{"formula": "tmm adsorbed on Cu(111)", "case": "tmm: trimethylenemethane", "xc": "rev-vdW-DF2", "shortest C–Cu bond length between adsorbate and surface [Å]": 2.05, "d_max(C-C) within the adsorbate [Å]": 1.45}